Computed values

We ran HSE06 on r²SCAN geometries on a Ga atom (neighbours O at 1.80, 1.86, 1.87 and 1.87 Å; nearest metal Ga at 3.13 Å; 4.53 Å from the defect) at an O vacancy (charge +1; the missing O was bonded to 3 Ga; nearest metals Ga at 1.8 Å, Ga at 2.3 Å, Ga at 2.7 Å, Ga at 2.9 Å and Ga at 3.0 Å) in In-Ga-O in the amorphous phase (In:Ga at. ratio 1:2) (remark: a learned potential made the glass; it may ionize in a larger cell; this form is never the stable one in HSE06) and found that its net s spin on the atom (in its PAW sphere) is 0.006 electrons, its net p spin on the atom (in its PAW sphere) is 0.004 electrons and its net d spin on the atom (in its PAW sphere) is 0.001 electrons.
When a Zn atom (neighbours O at 1.88, 1.95, 1.96 and 2.27 Å; nearest metal Ga at 2.94 Å; 4.4 Å from the defect) at an O vacancy (charge +1; the missing O was bonded to 3 Ga; nearest metals Ga at 1.7 Å, Ga at 1.9 Å, Ga at 2.2 Å, Ga at 3.4 Å and Ga at 3.5 Å) in amorphous multicomponent oxide with In, Ga and Zn cations in a mole ratio of 1:3:2 is calculated with DFT (r2SCAN) (remark: a learned potential made the glass; this form is never the stable one in HSE06), the net s spin on the atom (in its PAW sphere) is 0.001 electrons, the net p spin on the atom (in its PAW sphere) is 0.001 electrons and the net d spin on the atom (in its PAW sphere) is 0.002 electrons.
When an In atom (neighbours O at 2.01, 2.03, 2.07 and 2.10 Å; nearest metal Ga at 3.30 Å; 4.75 Å from the defect) at an O vacancy holding one H (charge 0; as H on metal; the missing O was bonded to 2 In and 1 Ga; nearest metals Ga at 1.7 Å, In at 2.7 Å, Zn at 3.3 Å, Ga at 3.3 Å and In at 3.4 Å) in underdense amorphous InGaZnO$_{4}$ of density 4.75 g/cm³ is calculated with LAK on r²SCAN geometries (remark: a learned potential made the glass), the net s spin on the atom (in its PAW sphere) is 0.002 electrons, the net p spin on the atom (in its PAW sphere) is 0.000 electrons and the net d spin on the atom (in its PAW sphere) is 0.000 electrons.
When an O atom (neighbours Zn at 1.98 Å (which has 4 O), Zn at 2.07 Å (5 O), Zn at 2.08 Å (4 O), In at 2.22 Å (5 O); H at 2.21 Å; 2.21 Å from the defect) at interstitial H (charge 0; as H on metal; nearest metals Zn at 1.7 Å, Zn at 2.0 Å, Zn at 2.2 Å, Zn at 2.7 Å and Zn at 2.8 Å) in In-Zn-O in the amorphous phase (In:Zn at. ratio 1:3) is calculated with DFT (r2SCAN) (remark: a learned potential made the glass; the structure isn't a minimum in HSE06; this form is never the stable one in HSE06), the net s spin on the atom (in its PAW sphere) is 0.007 electrons and the net p spin on the atom (in its PAW sphere) is 0.149 electrons.
We ran DFT (r2SCAN) on an O atom (neighbours Ga at 1.89 Å (which has 4 O), Zn at 2.02 Å (3 O), Ga at 2.04 Å (4 O), Zn at 2.19 Å (4 O); 2.15 Å from the defect) at an O vacancy (charge +1; the missing O was bonded to 1 Ga and 2 Zn; nearest metals Ga at 1.6 Å, Zn at 1.9 Å, Zn at 1.9 Å, Zn at 3.4 Å and Zn at 3.5 Å) in amorphous Ga-Zn oxide (Ga:Zn = 1:1) (remark: a learned potential made the glass; this form is never the stable one in HSE06) and found that its net s spin on the atom (in its PAW sphere) is 0.008 electrons and its net p spin on the atom (in its PAW sphere) is 0.042 electrons.
We ran HSE06 on r²SCAN geometries on a Ga atom (neighbours O at 1.90, 1.92, 1.97 and 2.01 Å; nearest metal Ga at 2.90 Å; 1.92 Å from the defect) with the most spin in its sphere at an O vacancy (charge +1; the missing O was bonded to 3 Ga; nearest metals Ga at 1.7 Å, Ga at 1.9 Å, Ga at 2.2 Å, Ga at 3.4 Å and Ga at 3.5 Å) in In-Ga-O in the amorphous phase (In:Ga at. ratio 1:5) (remark: a learned potential made the glass; this form is never the stable one in HSE06) and found that its net s spin on the atom (in its PAW sphere) is 0.068 electrons, its net p spin on the atom (in its PAW sphere) is 0.080 electrons and its net d spin on the atom (in its PAW sphere) is 0.014 electrons.
When an In atom (neighbours O at 2.09, 2.13, 2.19, 2.20, 2.23 and 2.29 Å; nearest metal Zn at 2.99 Å; 5.05 Å from the defect) at an O vacancy (charge +1; the missing O was bonded to 1 Ga and 2 Zn; nearest metals Ga at 1.9 Å, Zn at 2.1 Å, Zn at 2.5 Å, Zn at 3.2 Å and Ga at 3.3 Å) in amorphous multicomponent oxide with In, Ga and Zn cations in a mole ratio of 1:1:2 is calculated with DFT (r2SCAN) (remark: a learned potential made the glass; this form is never the stable one in HSE06), the net s spin on the atom (in its PAW sphere) is 0.003 electrons, the net p spin on the atom (in its PAW sphere) is 0.002 electrons and the net d spin on the atom (in its PAW sphere) is 0.001 electrons.
We ran HSE06 on r²SCAN geometries on a Ga atom (neighbours O at 1.84, 1.86, 1.88 and 1.88 Å; nearest metal Ga at 3.08 Å; 4.24 Å from the defect) at an O vacancy (charge +1; the missing O was bonded to 3 Ga and 1 Zn; nearest metals Ga at 1.7 Å, Ga at 2.1 Å, Ga at 2.1 Å, Zn at 2.7 Å and Ga at 3.5 Å) in Ga-Zn-O in the amorphous phase (Ga:Zn at. ratio 5:1) (remark: a learned potential made the glass; this form is never the stable one in HSE06) and found that its net s spin on the atom (in its PAW sphere) is 0.003 electrons, its net p spin on the atom (in its PAW sphere) is 0.003 electrons and its net d spin on the atom (in its PAW sphere) is 0.001 electrons.
When an O atom (neighbours Ga at 1.83 Å (which has 4 O), Ga at 1.87 Å (5 O), In at 2.16 Å (5 O); 3.25 Å from the defect) at an O vacancy (charge +1; the missing O was bonded to 1 Ga and 2 Zn; nearest metals Zn at 1.6 Å, Ga at 2.0 Å, Zn at 2.2 Å, Ga at 3.2 Å and In at 3.6 Å) in amorphous In-Ga-Zn oxide (In:Ga:Zn = 1:4:1) is calculated with HSE06 on r²SCAN geometries (remark: a learned potential made the glass; this form is never the stable one in HSE06), the net s spin on the atom (in its PAW sphere) is 0.003 electrons and the net p spin on the atom (in its PAW sphere) is 0.047 electrons.
We ran HSE06 on r²SCAN geometries on a Zn atom (neighbours O at 1.89, 1.96 and 2.19 Å; nearest metal Ga at 2.52 Å; 4.31 Å from the defect) with the most spin in its sphere at an O vacancy holding one H (charge 0; as H on metal; the missing O was bonded to 3 Ga; nearest metals Ga at 1.5 Å, Ga at 2.0 Å, Ga at 2.7 Å, Zn at 2.8 Å and Zn at 3.4 Å) in Ga-Zn-O in the amorphous phase (Ga:Zn at. ratio 2:1) (remark: a learned potential made the glass; this form is never the stable one in HSE06) and found that its net s spin on the atom (in its PAW sphere) is 0.122 electrons, its net p spin on the atom (in its PAW sphere) is 0.075 electrons and its net d spin on the atom (in its PAW sphere) is -0.002 electrons.
We ran LAK on r²SCAN geometries on a Ga atom (neighbours O at 1.79, 1.83 and 1.84 Å; nearest metal Ga at 2.88 Å; 1.75 Å from the defect) at an O vacancy (charge +1; the missing O was bonded to 2 Ga and 1 Zn; nearest metals Ga at 1.7 Å, Ga at 1.7 Å, Zn at 2.2 Å, Zn at 2.7 Å and Zn at 3.6 Å) in Ga-Zn-O in the amorphous phase (Ga:Zn at. ratio 1:2) (remark: a learned potential made the glass; this form is never the stable one in HSE06) and found that its net s spin on the atom (in its PAW sphere) is 0.019 electrons, its net p spin on the atom (in its PAW sphere) is 0.056 electrons and its net d spin on the atom (in its PAW sphere) is 0.016 electrons.
We ran HSE06 on r²SCAN geometries on a Ga atom (neighbours O at 1.79, 1.86 and 1.86 Å; nearest metal Zn at 2.55 Å; 1.63 Å from the defect) with the most spin in its sphere at an O vacancy (charge +1; the missing O was bonded to 1 Ga and 2 Zn; nearest metals Ga at 1.6 Å, Zn at 1.7 Å, Zn at 2.6 Å, Ga at 3.0 Å and Zn at 3.7 Å) in amorphous multicomponent oxide with In, Ga and Zn cations in a mole ratio of 1:3:6 (remark: a learned potential made the glass; this form is never the stable one in HSE06) and found that its net s spin on the atom (in its PAW sphere) is 0.057 electrons, its net p spin on the atom (in its PAW sphere) is 0.105 electrons and its net d spin on the atom (in its PAW sphere) is 0.017 electrons.
When an In atom (neighbours O at 2.04, 2.10, 2.11 and 2.18 Å; nearest metal Zn at 2.94 Å; 2.47 Å from the defect) at an O vacancy (charge +1; the missing O was bonded to 3 In and 1 Zn; nearest metals In at 2.1 Å, Zn at 2.2 Å, In at 2.3 Å, In at 2.5 Å and Ga at 3.3 Å) in amorphous multicomponent oxide with In, Ga and Zn cations in a mole ratio of 2:1:1 is calculated with LAK on r²SCAN geometries (remark: a learned potential made the glass; it may ionize in a larger cell; this form is never the stable one in HSE06), the net s spin on the atom (in its PAW sphere) is 0.009 electrons, the net p spin on the atom (in its PAW sphere) is 0.001 electrons and the net d spin on the atom (in its PAW sphere) is 0.000 electrons.
We ran DFT (r2SCAN) on an O atom (neighbours Ga at 1.88 Å (which has 3 O), In at 2.10 Å (6 O), In at 2.24 Å (6 O); 3.44 Å from the defect) at an O vacancy (charge +1; the missing O was bonded to 1 In, 1 Ga and 1 Zn; nearest metals Ga at 1.9 Å, Zn at 2.0 Å, In at 2.9 Å, Ga at 3.1 Å and Ga at 3.2 Å) in amorphous In-Ga-Zn oxide (In:Ga:Zn = 1:2:1) (remark: a learned potential made the glass; this form is never the stable one in HSE06) and found that its net s spin on the atom (in its PAW sphere) is 0.006 electrons and its net p spin on the atom (in its PAW sphere) is 0.068 electrons.
We ran LAK on r²SCAN geometries on a Zn atom (neighbours O at 2.00, 2.02, 2.03, 2.10 and 2.17 Å; H at 1.83 Å; nearest metal Ga at 2.75 Å; 1.83 Å from the defect) at interstitial H (charge 0; as H on metal; nearest metals Zn at 1.8 Å, In at 2.4 Å, Ga at 2.7 Å, In at 3.0 Å and Ga at 3.1 Å) in amorphous In-Ga-Zn oxide (In:Ga:Zn = 10:1:1) (remark: a learned potential made the glass; this form is never the stable one in HSE06) and found that its net s spin on the atom (in its PAW sphere) is -0.007 electrons, its net p spin on the atom (in its PAW sphere) is -0.002 electrons and its net d spin on the atom (in its PAW sphere) is 0.057 electrons.
When an O atom (neighbours Ga at 1.91 Å (which has 4 O), Ga at 1.96 Å (4 O), Ga at 1.99 Å (4 O); 2.26 Å from the defect) at an O vacancy holding one H (charge 0; as H on metal; the missing O was bonded to 3 Ga; nearest metals Ga at 1.8 Å, Ga at 2.0 Å, Ga at 2.6 Å, Ga at 2.7 Å and Ga at 3.0 Å) in non-crystalline Ga$_{2}$O$_{3}$ is calculated with HSE06 on r²SCAN geometries (remark: a learned potential made the glass; it may ionize in a larger cell; this form is never the stable one in HSE06), the net s spin on the atom (in its PAW sphere) is 0.023 electrons and the net p spin on the atom (in its PAW sphere) is 0.058 electrons.
We ran LAK on r²SCAN geometries on an O atom (neighbours Ga at 1.88 Å (which has 4 O), In at 2.03 Å (4 O), In at 2.19 Å (5 O); 2.25 Å from the defect) at an O vacancy (charge +1; the missing O was bonded to 3 In and 1 Ga; nearest metals In at 1.9 Å, In at 2.1 Å, Ga at 2.4 Å, In at 2.6 Å and In at 3.8 Å) in In-Ga-O in the amorphous phase (In:Ga at. ratio 1:1) (remark: a learned potential made the glass; this form is never the stable one in HSE06) and found that its net s spin on the atom (in its PAW sphere) is 0.006 electrons and its net p spin on the atom (in its PAW sphere) is 0.051 electrons.
We ran HSE06 on r²SCAN geometries on a Zn atom (neighbours O at 1.93, 1.96 and 1.97 Å; H at 1.80 Å; nearest metal Zn at 2.88 Å; 1.8 Å from the defect) at an O vacancy holding two H (charge +1; as two H on metals; the missing O was bonded to 1 In and 3 Zn; nearest metals Zn at 1.8 Å, Zn at 1.9 Å, Zn at 2.1 Å, In at 2.6 Å and Ga at 3.2 Å) in amorphous multicomponent oxide with In, Ga and Zn cations in a mole ratio of 1:1:4 (remark: a learned potential made the glass; this form is never the stable one in HSE06) and found that its net s spin on the atom (in its PAW sphere) is 0.004 electrons, its net p spin on the atom (in its PAW sphere) is 0.017 electrons and its net d spin on the atom (in its PAW sphere) is 0.015 electrons.